gaseous CoCl(NH2)⁺, quintet, cation of: amidochlorocobalt / r2SCAN-D4//ωB97X-D3(BJ) (remark: the triplet is spin-contaminated, so the true gap may differ much; a ground state's spin is unsure) / ΔE_elec(triplet − quintet) 0.33 eV
gaseous CoCl2(OMe2)⁺, quintet, cation of: dichloro(dimethyl ether)cobalt / PBE0-D3(BJ)//ωB97X-D3(BJ) (remark: the triplet is spin-contaminated, so the true gap may differ much) / ΔE_elec(triplet − quintet) 0.63 eV
gaseous OsCl⁻, quintet, anion of: osmium monochloride / r2SCAN-D4//ωB97X-D3(BJ) (remark: the triplet is spin-contaminated, so the true gap may differ much) / ΔE_elec(triplet − quintet) 0.61 eV